At the PBEsol on HSE06 geometries level, an O vacancy (charge +2; 0.6 Å into the amorphous SiO2 from the interface; nearest its centre are O at 1.6 Å, Si at 1.8 Å and O at 1.9 Å) in a stack of (001)-oriented monoclinic HfO2 on amorphous SiO2 (remark: atoms' shifts narrowly missed their lab check; one small model of the interface; atoms move off their sites) shows a defect-induced initial-state ΔEB(O 1s) for one atom at a distance of 2.5 Å from the defect center of 0.68 eV, a defect-induced initial-state ΔEB(O 1s) for one atom at a distance of 2.6 Å from the defect center of 0.79 eV, a defect-induced initial-state ΔEB(O 1s) for one atom at a distance of 2.7 Å from the defect center of 0.97 eV, a defect-induced initial-state ΔEB(O 1s) for one atom at a distance of 2.8 Å from the defect center of 0.92 eV, an initial-state O 1s core-level shift (CLS) in binding energy due to the defect for a single atom at 3.1 Å from its centre (lower in value of 2 inequivalent sites there) of 0.65 eV and an initial-state O 1s core-level shift (CLS) in binding energy due to the defect for a single atom at 3.1 Å from its centre (higher in value of 2 inequivalent sites there) of 0.85 eV.
At the PBEsol on HSE06 geometries level, a Si dangling bond (backed by two Si and one Ge) with added Cl (charge 0; 0.5 Å into the amorphous SiO2 from the Si0.75Ge0.25/SiO2 interface at the channel's upper face; nearest its centre are Cl at 1.0 Å, Si at 1.0 Å and Si at 2.9 Å) in a stack of HfO2/SiO2 on Si0.75Ge0.25(001) strained to Si (remark: atoms' shifts narrowly missed their lab check; one small model of the interface; the alloy is an ordered stand-in) shows a defect-induced initial-state O 1s binding-energy shift averaged over 3 atoms 4.1 Å from the defect center of -0.04 eV, a defect-induced initial-state ΔEB(O 1s) for one atom at a distance of 4.2 Å from the defect center of -0.04 eV, a defect-induced initial-state Ge 2p binding-energy shift averaged over 2 atoms 4.4 Å from the defect center of 0.03 eV, a defect-induced initial-state ΔEB(O 1s) for one atom at a distance of 4.4 Å from the defect center of -0.03 eV, a defect-induced initial-state Si 2p binding-energy shift averaged over 3 atoms 4.4 Å from the defect center of 0.00 eV and a defect-induced initial-state ΔEB(Si 2p) for one atom at a distance of 4.8 Å from the defect center of -0.04 eV.
According to PBEsol on HSE06 geometries, an O vacancy with added 2 H (charge +4; 0.2 Å into the amorphous SiO2 from the interface; nearest its centre are H at 0.9 Å, O at 1.7 Å and O at 1.8 Å) in a stack of amorphous InGaZnO4 with an amorphous SiO2 overlayer (model #2) (remark: atoms' shifts narrowly missed their lab check; one small model of the interface; atoms move off their sites; the passivant doesn't stay bonded at the defect) has a defect-induced initial-state ΔEB(O 1s) for one atom at a distance of 5.0 Å from the defect center of 2.04 eV and a defect-induced initial-state ΔEB(Si 2p) for one atom at a distance of 5.2 Å from the defect center of 3.21 eV.